SnHfO₄ (Cmmm) by DFT (r2SCAN) -> single-particle level of the hole polaron measured from the VBM 1.39 eV, self-trapping energy EST of a hole 0.29 eV
AgSc₂Si₂ (P4/mbm), neutral vacant Sc site, Sc-rich by DFT (r2SCAN) -> E_form 3.65 eV
Sc₅SiSe₄ (I4/m) by DFT (r2SCAN) -> formation energy per atom -1.67 eV/atom
Pd2Zn (Pnma), neutral Pd vacancy by DFT (r2SCAN) -> vacancy-induced change in total magnetic moment 0.00 Bohr magnetons
Hf₃Se₂ (I4/mmm) by rev-vdW-DF2 -> elongation of the equilibrium crystal habit 1, Wulff shape flatness 5.27, fractional area of the dominant set of symmetry-equivalent faces on the Wulff polyhedron 73 %, surface energy weighted by Wulff facet area fractions 0.57 J/m^2, E_form (5 nm NP) -0.803 eV/atom, Wulff crystal sphericity 0.61
L12 HfAl3 (Pm-3m), interstitial He by DFT (r2SCAN) (remark: in a cell of 16 atoms) -> binding energy of a single interstitial He atom -2.80 eV, excess volume of the cell with one added He atom over the pristine cell 7.6 Å^3
Ba₃NaSbO₆ (R-3c) by r2SCAN+rVV10 -> formation energy per atom -2.59 eV/atom
AlZr4N3 (P63/mmc) by r2SCAN+rVV10 -> formation energy per atom -1.64 eV/atom
columbite calcium metaniobate by G₀W₀@r2SCAN (with r2SCAN's spin-orbit coupling added) -> theoretical lowest direct G₀W₀ quasiparticle gap including SOC 5.83 eV, theoretical direct QP gap minus fundamental QP gap (G_0W_0, SOC included) 0.08 eV
Mo₄Lu₂O₁₅ (P2₁/c) by hybrid DFT (HSE06) -> theoretical bandgap 4.77 eV
PbGe7 (P-43m), (110) surface by DFT (r2SCAN) -> workfunction 4.42 eV
Al₂NiCa (Cmcm) by DFT (r2SCAN) -> cell volume per atom 18.6 A^3/atom